We ran PET-OMat-S (machine-learned potential) on PdCoSi2 [No. 4] and found that its Hill-averaged shear modulus GH is 53.18 GPa and its Hill Young's modulus EH is 145.4 GPa.

When Ga2InSb3 [No. 44] is calculated with PET-MAD-S 1.6+D3(BJ) (machine-learned potential), the Hill-averaged shear modulus GH is 25.77 GPa, the Hill Young's modulus EH is 65.46 GPa, the Poisson's ratio (Hill) is 0.270, the empirically estimated Vickers hardness is 3.891 GPa, the longitudinal sound speed in the polycrystalline material is 3.803 km s⁻¹ and the isotropic aggregate VS is 2.134 km s⁻¹.

We ran MACE-MPA-0 (machine-learned potential) on MgBaLi2As2O8 [No. 147] and found that its Hill-averaged shear modulus GH is 48.03 GPa, its Hill Young's modulus EH is 120.5 GPa, its single-crystal elastic constant C11 is 153.4 GPa, its single-crystal elastic constant C12 is 53.83 GPa, its single-crystal elastic constant C13 is 45.54 GPa and its single-crystal elastic constant C33 is 140.5 GPa.

We ran MACE-MPA-0 (machine-learned potential) on Ge3SnSi2N8 [No. 6] and found that its Hill-averaged shear modulus GH is 66.81 GPa, its Hill Young's modulus EH is 176.3 GPa, its maximum zone-centre phonon frequency ω_max of the modelled cell is 924.1 cm⁻¹, its mixing enthalpy with respect to Pm Ge3Si3N8 and Pm Ge3Sn3N8 is 23.67 meV per atom, its Poisson's ratio (Hill) is 0.320 and its empirically estimated Vickers hardness is 10.09 GPa.

We ran WC on BiTaK2O6 [No. 225] and found that its Hill-averaged shear modulus GH is 97.42 GPa, its Hill Young's modulus EH is 234.1 GPa, its maximum zone-centre phonon frequency ω_max of the modelled cell is 805.0 cm⁻¹, its Poisson's ratio (Hill) is 0.201, its longitudinal sound speed in the polycrystalline material is 6.196 km s⁻¹ and its isotropic aggregate VS is 3.789 km s⁻¹.

When Co6Pd [C2/m] is calculated with MEAM (force field), the Hill-averaged shear modulus GH is 102.9 GPa and the Hill Young's modulus EH is 269.4 GPa.

We ran PET-OMat-S (machine-learned potential) on Cd4SeS2Te [No. 25] and found that its Hill-averaged shear modulus GH is 15.45 GPa, its Hill Young's modulus EH is 41.63 GPa, its maximum zone-centre phonon frequency ω_max of the modelled cell is 262.1 cm⁻¹, its mixing enthalpy with respect to Pmm2 Cd4Se3Te and Pmm2 Cd4S3Te is 4.310 meV per atom, its Poisson's ratio (Hill) is 0.347 and its longitudinal sound speed in the polycrystalline material is 3.604 km s⁻¹.

We ran PET-OMat-S (machine-learned potential) on AuCuSn2 [P-3m1] and found that its Hill-averaged shear modulus GH is 27.18 GPa, its Hill Young's modulus EH is 72.59 GPa, its single-crystal elastic constant C11 is 98.04 GPa, its single-crystal elastic constant C12 is 56.70 GPa, its single-crystal elastic constant C13 is 54.71 GPa and its single-crystal elastic constant C33 is 139.5 GPa.

We ran r2SCAN+D3(BJ) on AsP [R3m] and found that its Hill-averaged shear modulus GH is 47.11 GPa, its Hill Young's modulus EH is 110.4 GPa, its enthalpy of mixing ΔH_mix with respect to pure R-3m arsenic and R-3m phosphorus is 49.49 meV per atom and its Poisson's ratio (Hill) is 0.172.

When YLaGeI2 [No. 160] is calculated with MACE-MPA-0+D3(BJ) (machine-learned potential), the Hill-averaged shear modulus GH is 15.35 GPa, the Hill Young's modulus EH is 39.92 GPa, the single-crystal elastic constant C11 is 59.21 GPa, the single-crystal elastic constant C12 is 20.80 GPa, the single-crystal elastic constant C13 is 18.70 GPa and the single-crystal elastic constant C33 is 65.33 GPa.

We ran PET-OMat-S (machine-learned potential) on Co2As [No. 62] and found that its Hill-averaged shear modulus GH is 44.49 GPa, its Hill Young's modulus EH is 120.9 GPa and its maximum zone-centre phonon frequency ω_max of the modelled cell is 316.1 cm⁻¹.

When Hg8SSeTe6 [No. 25] is calculated with MACE-MPA-0+D3(BJ) (machine-learned potential), the Hill-averaged shear modulus GH is 11.79 GPa, the Hill Young's modulus EH is 32.03 GPa, the maximum zone-centre phonon frequency ω_max of the modelled cell is 220.1 cm⁻¹, the Poisson's ratio (Hill) is 0.358, the longitudinal sound speed in the polycrystalline material is 2.629 km s⁻¹ and the isotropic aggregate VS is 1.236 km s⁻¹.

We ran MACE-MPA-0 (machine-learned potential) on Nb2TiHfSr4O12 [No. 139] and found that its Hill-averaged shear modulus GH is 87.13 GPa, its Hill Young's modulus EH is 222.9 GPa and its maximum zone-centre phonon frequency ω_max of the modelled cell is 743.8 cm⁻¹.

When ZnMgSi2O6 [No. 146] is calculated with GGA-PBE, the Hill-averaged shear modulus GH is 94.46 GPa, the Hill Young's modulus EH is 242.0 GPa, the maximum zone-centre phonon frequency ω_max of the modelled cell is 754.1 cm⁻¹, the mixing enthalpy with respect to R-3 ZnSiO3 and R-3 MgSiO3 is -4.627 meV per atom, the Poisson's ratio (Hill) is 0.281 and the longitudinal sound speed in the polycrystalline material is 8.425 km s⁻¹.

We ran PET-OMat-S (machine-learned potential) on Cs2SnBrCl5 [I4mm] and found that its Hill-averaged shear modulus GH is 4.26 GPa, its Hill Young's modulus EH is 10.88 GPa, its maximum zone-centre phonon frequency ω_max of the modelled cell is 278.7 cm⁻¹, its mixing enthalpy with respect to Fm-3m Cs2SnCl6 and Fm-3m Cs2SnBr6 is 1.795 meV per atom, its Poisson's ratio (Hill) is 0.278 and its longitudinal sound speed in the polycrystalline material is 2.038 km s⁻¹.

We ran SevenNet-l3i5 (machine-learned potential) on TiCsI3 [No. 221] and found that its Hill-averaged shear modulus GH is 10.47 GPa, its Hill Young's modulus EH is 26.60 GPa, its single-crystal elastic constant C11 is 37.93 GPa, its single-crystal elastic constant C12 is 9.96 GPa, its single-crystal elastic constant C44 is 8.62 GPa and its maximum zone-centre phonon frequency ω_max of the modelled cell is 139.5 cm⁻¹.

We ran PET-OMat-S (machine-learned potential) on TiCuAl2 [Imm2] and found that its Hill-averaged shear modulus GH is 49.92 GPa, its Hill Young's modulus EH is 128.8 GPa, its Poisson's ratio (Hill) is 0.290, its longitudinal sound speed in the polycrystalline material is 6.105 km s⁻¹, its isotropic aggregate VS is 3.317 km s⁻¹ and its Debye temperature from elastic wave velocities is 445.4 K.

When Ga4In4As3PSb4 [P3m1] is calculated with PET-OMat-S+D3(BJ) (machine-learned potential), the Hill-averaged shear modulus GH is 26.03 GPa, the Hill Young's modulus EH is 66.93 GPa, the single-crystal elastic constant C11 is 89.90 GPa, the single-crystal elastic constant C12 is 38.72 GPa, the single-crystal elastic constant C13 is 24.57 GPa and the single-crystal elastic constant C33 is 112.7 GPa.

When AlGaNP [No. 156] is calculated with SevenNet-0 (machine-learned potential), the Hill-averaged shear modulus GH is 31.83 GPa, the Hill Young's modulus EH is 85.28 GPa, the single-crystal elastic constant C11 is 116.8 GPa, the single-crystal elastic constant C12 is 67.22 GPa, the single-crystal elastic constant C13 is 67.18 GPa and the single-crystal elastic constant C33 is 172.1 GPa.

We ran r2SCAN meta-GGA on RbCdBr3 [Pm-3m] and found that its Hill-averaged shear modulus GH is 13.32 GPa, its Hill Young's modulus EH is 34.73 GPa, its single-crystal elastic constant C11 is 54.00 GPa, its single-crystal elastic constant C12 is 17.30 GPa, its single-crystal elastic constant C44 is 10.72 GPa and its Poisson's ratio (Hill) is 0.304.

We ran EAM (force field) on NiCoFeAl [No. 139] and found that its Hill-averaged shear modulus GH is 56.63 GPa, its Hill Young's modulus EH is 149.3 GPa, its maximum zone-centre phonon frequency ω_max of the modelled cell is 349.2 cm⁻¹, its mixing enthalpy with respect to P4/mmm Fe2CoNi and P4/mmm Al2CoNi is -90.98 meV per atom, its Poisson's ratio (Hill) is 0.318 and its longitudinal sound speed in the polycrystalline material is 5.584 km s⁻¹.

When GaLiCs2H6 [No. 164] is calculated with GGA-PBEsol, the Hill-averaged shear modulus GH is 14.69 GPa, the Hill Young's modulus EH is 35.58 GPa, the single-crystal elastic constant C11 is 41.39 GPa, the single-crystal elastic constant C12 is 15.02 GPa, the single-crystal elastic constant C13 is 1.36 GPa and the single-crystal elastic constant C33 is 67.42 GPa.

Experimentally, SnBaO3 (Pm-3m) has a shear modulus of 99.9 GPa (ceramic, 298 K, 95% dense), a Young's modulus of 244 GPa (cubic, ceramic, 298 K, about 95% dense) and a Poisson's ratio of 0.22 (ceramic, 298 K, 95% dense, derived from measured E and G). When cubic SnBaO3 is calculated with r2SCAN meta-GGA, the Hill-averaged shear modulus GH is 105.4 GPa, the Hill Young's modulus EH is 260.4 GPa, the single-crystal elastic constant C11 is 302.2 GPa, the single-crystal elastic constant C12 is 95.27 GPa, the single-crystal elastic constant C44 is 106.6 GPa and the Poisson's ratio (Hill) is 0.236.

When ZnMgGe2O6 [No. 146] is calculated with GGA-PBE, the Hill-averaged shear modulus GH is 72.97 GPa, the Hill Young's modulus EH is 189.8 GPa, the single-crystal elastic constant C11 is 327.2 GPa, the single-crystal elastic constant C12 is 132.7 GPa, the single-crystal elastic constant C13 is 72.29 GPa and the single-crystal elastic constant C33 is 247.0 GPa.